DFT (r2SCAN) gives Ba(AsF6)F in P-1 a modulus of rigidity (G) of 15.9 GPa, a tensile modulus of 40.6 GPa, a Poisson's ratio of 0.28, a density of 4.54 g/cc, a bulk modulus (K) of 29.9 GPa and a universal elastic anisotropy index of 0.87. DFT (r2SCAN) gives Ti4GeSb7 in Pm a formation energy of -0.37 eV atom⁻¹. DFT (r2SCAN) gives the titanium nickel phosphide Ti2NiP2 in P6_3/mmc a real part of the dielectric function at 633 nm of 1.0 and an imaginary part of the dielectric function at 633 nm of 16. DFT (r2SCAN) gives intermetallic Ba3Ag2Sn7 in Cmmm a ratio of absorption cross-section to particle volume for a small sphere suspended in water at wavelengths of 400 to 700 nm of 20 μm²/μm³ and a ratio of absorption cross-section to particle volume for a small sphere suspended in water at wavelengths of 700 to 1350 nm of 4.8 μm²/μm³. r²SCAN+rVV10 gives CH6MnN10 in P21/c a ∂Eg/∂p of -109 meV/GPa, a theoretical V(dE_g/dV) of 2.09 eV, a theoretical V(∂Eg^dir/∂V) of 1.37 eV, a d ln M/d ln V of 0.01 and a bulk modulus (K) of 19.3 GPa. DFT (r2SCAN) predicts that intermetallic Mg4NiRh in I422 has an average atomic basin volume of magnesium from Bader analysis of 7.9 Å³, an average atomic basin volume of nickel from Bader analysis of 31.3 Å³ and an average atomic basin volume of rhodium from Bader analysis of 42.8 Å³. r²SCAN+rVV10 predicts that C6H4O2NI in P2_1 has a me* of 3.50 m0. DFT (r2SCAN) gives the sodium silver fluoride Na2AgF6 in P2_1/c a modulus of rigidity (G) of 12.4 GPa, a tensile modulus of 30.8 GPa, a Poisson's ratio of 0.25, a density of 3.51 g/cc, a bulk modulus (K) of 19.9 GPa and a universal elastic anisotropy index of 0.54. DFT (r2SCAN) gives the cesium sodium thallium fluoride CsNa2TlF6 in R3 a formation energy of -2.60 eV atom⁻¹. r²SCAN shifted to the HSE06 gap gives Rb3K2AgF6 in C2/m a direct absorption onset at α = 1 μm⁻¹ of 7.10 eV, a theoretical absorption threshold measured from the band-gap energy of 1.99 eV, a direct absorption onset at α = 10 μm⁻¹ of 7.61 eV, an absorption coefficient at 589 nm from direct transitions of 0.00 per μm and an ideal solar cell efficiency for a 0.5 μm thick absorber with direct absorption only of 0.0 %. DFT (r2SCAN) gives orthorhombic TbPdAl a R at λ = 450 nm of 53 %, a R at λ = 550 nm of 57 %, a R at λ = 633 nm of 58 % and a R at λ = 650 nm of 59 %. DFT (r2SCAN) predicts that ScTi2NbN4 in P2/m has a modulus of rigidity (G) of 181 GPa, a tensile modulus of 448 GPa, a Poisson's ratio of 0.24, a density of 5.91 g/cc, a bulk modulus (K) of 282 GPa and a universal elastic anisotropy index of 0.18. DFT (r2SCAN) predicts that intermetallic Hf3MnIr2 in P4/mmm has an electronic DOS at the Fermi energy of 0.40 per eV per atom. r²SCAN+U predicts that the strontium dysprosium plutonium oxide Sr2DyPuO6 in P2_1/c has a dNN(Pu–O) of 2.14 Å, a dNN(Dy–O) of 2.25 Å and a dNN(Sr–O) of 2.50 Å. DFT (r2SCAN) gives the calcium nickel silver nitride Ca2NiAgN in P4/mmm a d ln M/d ln V of 1.43 and a bulk modulus (K) of 73.2 GPa. r²SCAN+U predicts that the strontium gallium molybdenum oxide Sr2GaMoO6 in P2_1/c has an electron DOS effective mass of 1.6 m0, a conduction band effective density of states Nc at room temperature of 5.1e+19 cm^-3, an energy separation to the next conduction band of the same spin of 0.00 eV, an exchange splitting between the conduction band minima of the two spin channels of 0.60 eV, an effective mass of a hole (m*h) of 4.2 m0 and a hole DOS mass mdh of 3.8 m0.